{"compound": "hafnium sulfide Hf₂S", "space_group": "P-3m1", "system": "(11-20) slab, film 8.5 angstroms in thickness", "method": "r2SCAN", "surface energy γ [J/m²]": 1.88}
{"compound": "FeBiO4", "space_group": "I41md", "system": "(110) surface, 4.8 Å film", "method": "HSE06", "remark": "doubtful: it includes the strain energy of another functional's geometry", "surface energy γ [J/m²]": 0.71}
{"compound": "ordered PbS₀.₈Se₀.₂ (110)", "space_group": "I4/m", "system": "film 13.3 angstroms in thickness", "method": "PET-MAD-S 1.6 (machine-learned potential)", "surface energy γ [J/m²]": 0.30}
{"compound": "ruthenium oxide RuO₂", "space_group": "P4₂/mnm", "system": "(110) slab, film 6.3 angstroms in thickness", "method": "r2SCAN", "surface energy γ [J/m²]": 1.43}
{"compound": "intermetallic NbSn₂ (100)", "space_group": "I4/mmm", "system": "film 9.1 angstroms in thickness", "method": "r²SCAN+SOC", "remark": "doubtful: it includes the strain energy of another functional's geometry", "surface energy γ [J/m²]": 1.57}
{"compound": "intermetallic La₂IrAg (10-10)", "space_group": "R-3m", "system": "film 12.1 angstroms in thickness", "method": "r2SCAN", "remark": "doubtful: the cells may differ in a second way, such as a distortion that only some of them made, so their differences needn't come from the stated change", "surface energy γ [J/m²]": 0.90}
{"compound": "intermetallic MgZr₃Rh₄ (11-20)", "space_group": "R-3m", "system": "film 9.1 angstroms in thickness", "method": "HSE06", "remark": "doubtful: it includes the strain energy of another functional's geometry", "surface energy γ [J/m²]": 1.53}
{"compound": "intermetallic RuCuAl₂ (110)", "space_group": "Fm-3m", "system": "film 4.2 angstroms in thickness", "method": "HSE06", "remark": "doubtful: it includes the strain energy of another functional's geometry", "surface energy γ [J/m²]": 1.63}